Calculated properties

cubic hafnium dioxide (Fm3̄m)
functional: PW91
remark: doubtful: it includes the strain energy of another functional's geometry
ΔE relative to Pca21: 62.28 meV/atom